First-principles data

| formula | system | theory | result |
|---|---|---|---|
| second transition state in the aqueous cleavage of the Si-Si bond of SiHF2-SiH3 (a cluster model of silicon) by water (helped by H3PO4) | 3 further explicit waters, etchant at 1 mol/L, associative path; at this point: Si-Si breaks and H transfer | ωB97M-V/SMD//B3LYP-D4 | Wiberg bond order (WBO) of the silicon–silicon bond to the leaving group 0.36; intrinsic atomic orbital partial charge on the central silicon atom 1.65 e; net atomic charge of the leaving Si from IAO population analysis -0.14 e |
| Int2 of Si-Si bond breaking in SiF3-SiH2SiH3 by OH⁻ in aqueous solution (cluster model of silicon) | 3 further explicit waters, etchant at 1 mol/L, associative path; at this point: adduct | ωB97M-V/SMD//B3LYP-D4 | Wiberg bond order (WBO) of the silicon–silicon bond to the leaving group 0.86; intrinsic atomic orbital partial charge on the central silicon atom 1.67 e; net atomic charge of the leaving Si from IAO population analysis 0.08 e; Si-O WBO (newly formed bond) 0.70 |
| the first intermediate in the aqueous cleavage of the Si-Si bond of SiF3-Si(GeH3)3 (a cluster model of SiGe) by OH⁻ | 3 further explicit waters, etchant at 1 mol/L, associative path; at this point: adduct | ωB97M-V/SMD//B3LYP-D4 | Wiberg bond order (WBO) of the silicon–silicon bond to the leaving group 0.83; intrinsic atomic orbital partial charge on the central silicon atom 1.69 e; net atomic charge of the leaving Si from IAO population analysis -0.15 e; Si-O WBO (newly formed bond) 0.70 |
| the second transition state in the aqueous oxidation of the Si-Si bond of SiF-Si at a corner of a ten-atom cage cut from silicon and capped with H, as on a (111) face (a cluster model of silicon) by H2O2 with HCl | 3 further explicit waters, etchant at 1 mol/L, its parts already together, multistep oxidation; at this point: Si-O forms, Si-Si breaks, O-O breaks and H transfer | ωB97M-V/SMD//B3LYP-D4 | Wiberg bond order (WBO) of the silicon–silicon bond to the leaving group 0.68; intrinsic atomic orbital partial charge on the central silicon atom 0.80 e; net atomic charge of the leaving Si from IAO population analysis 0.09 e |
| first transition state in the aqueous oxidation of the Si-Si bond of SiH-Si at a corner of a ten-atom cage cut from silicon and capped with H, as on a (111) face (a cluster model of silicon) by peracetic acid with HF | 3 further explicit waters, etchant at 1 mol/L, its parts already together, multistep oxidation; at this point: Si-O forms and H transfer | ωB97M-V/SMD//B3LYP-D4 | Wiberg bond order (WBO) of the silicon–silicon bond to the leaving group 0.96; intrinsic atomic orbital partial charge on the central silicon atom 0.33 e; net atomic charge of the leaving Si from IAO population analysis 0.20 e; Wiberg bond index (WBI) for the incipient Si–O bond 0.29 |
| first transition structure for solution-phase (water) oxidation of the Si–Si linkage of SiF3–SiH2SiH3, a silicon cluster model, by H2O2 | 3 further explicit waters, etchant at 1 mol/L, multistep oxidation; at this point: Si-O forms | ωB97M-V/SMD//B3LYP-D4 | Wiberg bond order (WBO) of the silicon–silicon bond to the leaving group 0.91; intrinsic atomic orbital partial charge on the central silicon atom 1.65 e; net atomic charge of the leaving Si from IAO population analysis 0.14 e; Wiberg bond index (WBI) for the incipient Si–O bond 0.23 |
| the first intermediate in the aqueous cleavage of the Si-Si bond of Si(OH)2-Si on an edge of a ten-atom cage cut from silicon and capped with H, as on a (100) face (a cluster model of silicon) by NH2O⁻ | 3 further explicit waters, etchant at 1 mol/L, associative path; at this point: adduct | ωB97M-V/SMD//B3LYP-D4 | Wiberg bond order (WBO) of the silicon–silicon bond to the leaving group 0.84; intrinsic atomic orbital partial charge on the central silicon atom 1.23 e; net atomic charge of the leaving Si from IAO population analysis -0.06 e |
| second transition state in the aqueous oxidation of the Si-Si bond of SiF-Si at a corner of a ten-atom cage cut from silicon and capped with H, as on a (111) face (a cluster model of silicon) by H2O2 with HF | 3 further explicit waters, etchant at 1 mol/L, its parts already together, multistep oxidation; at this point: Si-O forms, Si-Si breaks, O-O breaks and H transfer | ωB97M-V/SMD//B3LYP-D4 | Wiberg bond order (WBO) of the silicon–silicon bond to the leaving group 0.69; intrinsic atomic orbital partial charge on the central silicon atom 0.78 e; net atomic charge of the leaving Si from IAO population analysis 0.12 e |